AuLaAs (P3m1, No. 156); HSE06; theoretical band gap 0.0 eV
Sn3NbS8 (P2/m, No. 10), ultrathin sheet, 1 layer; r2SCAN+D3(BJ); cleavage energy E_cl 0.3 J/m²
PtPdGe (P4/nmm, No. 129); HSE06; mean density of states in a window of roughly ±0.2 eV centred on E_F 0.124 states/eV per atom
SbAsO3, point defect As_Sb^{×} in a sheet, 30-atom cell; HISS (remark: doubtful); E_vac − E_CBM 1.3 eV
Al3AuLa3Si2 (P31m, No. 157); vdW-DF-C09; mean density of states in a window of roughly ±0.4 eV centred on E_F 0.469 states/eV per atom
Ti2Zr2TeSe4S3 (Pm, No. 6); r2SCAN+D3(BJ); cell volume per atom 24 Å3/atom
BeLi2SiTe4 (I-4, No. 82), point defect Mg_Be, 1 in 4; PET-OMat-S (machine-learned potential); energy of substitution -0.8 eV
zinc-blende CdSe (F-43m), Zr substituting for Cd, 1 in 16; PBEsol (remark: doubtful: the moment doesn't fit the electron count, so bands are partly filled on this k-mesh); net spin magnetisation per cell 1.037 μ_B; highest spin moment of any atom 0.534 μ_B
SnGeIn4Te8 (C2/m, No. 12); r2SCAN+rVV10; ΔH_f -0.3 eV per atom
Sn6InCu3Au2 (R-3, No. 148), point defect v_Cu^{×} (next to 1 Au, 1 In and 6 Sn), 24-atom cell, from the pure elements; optB86b-vdW (remark: doubtful: it includes the strain energy of another functional's geometry); formation energy 0.0 eV
Al12Ni(001) (Im-3, No. 204), 7.5 Å film; HSE06; work function 4.0 eV
AuRhMg2 (P4/mmm, No. 123); r2SCAN; cell length a 3.239 Å; c-axis lattice parameter 6.069 Å
barium stannate (BaSnO3) (P4/mmm, No. 123), under -3% of biaxial strain in the (001) plane; HSE06@PBE; theoretical largest spacing between adjacent energy levels near the Fermi level 3.186 eV; theoretical HOMO-LUMO energy gap ΔE_HL 3.186 eV; vs experiment: BaSnO3 (phase not stated): band gap = 2.99 eV (single crystal, 297 K, indirect, undoped, extrapolated absorption edge, optical absorption)
Cd2Zn3S3Se2 (R3m); LDA; theoretical largest spacing between adjacent energy levels near the Fermi level 0.700 eV; theoretical HOMO-LUMO energy gap ΔE_HL 0.700 eV
Co2Ge (Pnma); r2SCAN (remark: doubtful); ΔH_f 0.0 eV per atom
CaBaF2(10-10) (R-3m, No. 166), 6.3 Å film; SOGGA (remark: doubtful: it includes the strain energy of another functional's geometry); E_surf 0.5 J/m²
NiAgZn4 (C2/m), (100) surface, 12.9 Å film; PET-OMat-S (machine-learned potential); E_surf 0.8 J/m²
AlCa2Si (Amm2, No. 38); PBEsol; mean density of states in a window of roughly ±0.2 eV centred on E_F 0.372 states/eV per atom; mean carrier speed at the Fermi energy 3.879 10⁵ m/s; Voigt–Reuss–Hill shear modulus 33.63 GPa; Young's modulus (Voigt–Reuss–Hill average) 81.36 GPa; polycrystalline Poisson's ratio ν (Hill average) 0.209; aggregate compressional wave velocity V_P 6.414 km/s
Sr2CoWO6 (P21/c), Mo substituting for W, 1 in 4; PBEsol; mean density of states in a window of roughly ±0.4 eV centred on E_F 0.338 states/eV per atom; DOS spin polarization near E_F -83.56 %; net spin magnetisation per cell 12 μ_B; highest spin moment of any atom 2.569 μ_B
FeBaP (P4/nmm, No. 129); r2SCAN; cell volume per atom 25 Å3/atom
alpha-Ga2O3 (R-3c), Sc substituting for Ga, 1 in 16; r2SCAN; cell length a 5.006 Å; c-axis lattice parameter 13.51 Å; mean dopant–neighbour distance over the 6 closest atoms 2.086 Å; lattice volume change on a per-atom basis 1.351 %
Ni2PdPtFe6 (P4mm, No. 99); r2SCAN; magnetic moment 2.0 μB per atom
NbMo3C2N2 (P-6m2), neutral Nb-on-Mo antisite (next to 3 C and 3 N), 32-atom cell; LDA; mean density of states in a window of roughly ±0.4 eV centred on E_F 0.275 states/eV per atom
PbBa2F6(001) (Immm, No. 71), 19.2 Å film; HISS; E_vac − E_VBM 6.6 eV
PtTl2Cl5Br(100) (I4mm, No. 107), 13.8 Å film; PBEsol; E_surf 0.1 J/m²
Cu3La2Ca (P4/mmm, No. 123), point defect Sr_La, 1 in 8; PBEsol; energy of substitution 0.3 eV
NaKTeBr6(11-20) (P312, No. 149), 14.7 Å film; EV93; E_vac − E_VBM 5.8 eV
CoFeTa4(100) (I422, No. 97), 6.0 Å film; vdW-DF2; mean density of states in a window of roughly ±0.2 eV centred on E_F 1.191 states/eV per atom
Ga2STe2 (Imm2, No. 44); PET-OMAD-S (machine-learned potential); cell volume per atom 28 Å3/atom
Al3Ag2Sr (P6/mmm, No. 191), point defect Xe_i^{×}, 36-atom cell; r2SCAN+D3(BJ); mean density of states in a window of roughly ±0.4 eV centred on E_F 0.273 states/eV per atom
K2HTiF7 (P21/m, No. 11), vanadium at the Ti position, 1 in 4; HSE06; theoretical largest spacing between adjacent energy levels near the Fermi level 3.488 eV; theoretical HOMO-LUMO energy gap ΔE_HL 3.488 eV; net spin magnetisation per cell 1 μ_B; highest spin moment of any atom 0.831 μ_B
In3AsS3(010) (Cm, No. 8), 8.1 Å film; LDA; E_vac − E_VBM 6.1 eV